With r2SCAN+rVV10, we obtain for Cs<sub>6</sub>AgSbTe (P-6) a density of 4.08 g/cm³, an energy above competing phases of 50 meV/atom and a cohesive energy of 2.09 eV/atom.
Calculations on sodium nickelate (NaNiO<sub>2</sub>) (Pna2<sub>1</sub>) with r2SCAN+U yield a density of 3.63 g/cm³. In experiments on NaNiO2 (monoclinic low-temperature form, C2/m), the density is 4.72 g/cm³.
With PBE, we obtain for LaPt<sub>2</sub>Sn<sub>2</sub> intermetallic (P4/nmm) a density of 10.96 g/cm³, an energy above competing phases of 14 meV/atom, a cohesive energy of 5.21 eV/atom and a states at Fermi level of 0.62 per eV per atom.
With r2SCAN, we obtain for the strontium rhenium silicide SrRe<sub>2</sub>Si<sub>2</sub> (I4/mmm) a density of 9.34 g/cm³, a cohesive energy of 5.50 eV/atom and a states at Fermi level of 0.61 per eV per atom.
Calculations on the zinc beryllium oxide ZnBeO<sub>2</sub> (Pna2<sub>1</sub>) with PBE yield a density of 4.75 g/cm³, an energy above competing phases of 33 meV/atom and a cohesive energy of 4.82 eV/atom.
Calculations on the titanium iron silicide TiFe<sub>7</sub>Si<sub>2</sub> (R-3m) with r2SCAN+rVV10 yield a density of 7.38 g/cm³, a cohesive energy of 5.16 eV/atom and a states at Fermi level of 0.42 per eV per atom.
Calculations on K2NaYF6 (P21/c) with r2SCAN yield a density of 3.09 g/cm³ and a cohesive energy of 4.80 eV/atom.
With r2SCAN+U, we obtain for the iron indium fluoride FeInF<sub>6</sub> (R-3) a density of 4.36 g/cm³ and an energy above competing phases of 7 meV/atom.
Calculations on YZr2B3 (Cmcm) with r2SCAN yield a density of 5.65 g/cm³ and a cohesive energy of 6.39 eV/atom.
With r2SCAN, we obtain for Mo2FeB (Cmcm) a density of 8.65 g/cm³, an energy above competing phases of 246 meV/atom, a cohesive energy of 5.57 eV/atom and a states at Fermi level of 0.62 per eV per atom.
Calculations on Hf5Sn2Te3Se9 (Cm) with r2SCAN+rVV10 yield a density of 6.95 g/cm³, an energy above competing phases of 38 meV/atom and a cohesive energy of 5.00 eV/atom.
Calculations on Th<sub>2</sub>BrCl<sub>7</sub> (P1) with r2SCAN+rVV10 yield a density of 4.87 g/cm³, an energy above competing phases of 3 meV/atom and a cohesive energy of 4.86 eV/atom.